Calculated properties

NiFeGaO4 [Imma] / PBEsol+DMFT at 600 K / magnetic ions' share of the states at the poorer edge of that gap: 0.00 %
MoBr3 [R-3c] / r2SCAN+U+rVV10 / spin polarisation of a current along its best direction: 0.00 % / largest altermagnetic splitting: 0.00 eV / mean altermagnetic splitting: 0.000 eV / lead of the best altermagnetic order over the best other: -14.3 meV per magnetic atom
BiTiOsO6 [R3] / DFT-HSE06 / computed least direct gap: 1.88 eV / density: 7.78 g/cm³ / energy above competing phases: 127 meV/atom
FeSn2Ge [P-3m1] / DFT-r2SCAN / formation energy: 0.05 eV per atom
AuZn2Bi [P-3m1] / r2SCAN+rVV10 / magnetic moment: 0.00 μB per atom
Zn2Ti2O5 [Cm] / r2SCAN+U / density: 4.86 g/cm³ / energy above competing phases: 107 meV/atom / states at Fermi level: 0.10 per eV per atom
CrRu4Ga3 [I4/mmm] / DFT-PBEsol (remark: the magnetic order is undecided) / largest atomic moment: 1.22 μB / magnetisation: 0.10 T / size of the spin polarisation at Fermi level: 36 % / lead of parallel spins over the best other order: 4 meV per magnetic atom
TiGeMoO6 [C2/m] / r2SCAN+U / volume: 10.4 Å³ per atom